Simulation summary

## C on O's site with added H near the interface of amorphous HfO2 on amorphous In2O3, 2.3 Å into the amorphous In2O3 from interface 1
HSE06 results
remark: one site in one model; includes a wider rearrangement of the stack; an unsure charge correction; the passivant doesn't stay bonded at the defect; its depth differs with its charge; not checked against measurements
binding energy (positive if bound) relative to interstitial H 4.9 Å into the amorphous In2O3 (Fermi level at the VBM of amorphous In2O3): -0.96 eV
binding energy (positive if bound) relative to interstitial H 4.9 Å into the amorphous In2O3 (Fermi level at mid-gap of amorphous In2O3): -0.96 eV
binding energy (positive if bound) relative to interstitial H 4.9 Å into the amorphous In2O3 (Fermi level at the CBM of amorphous In2O3): -0.96 eV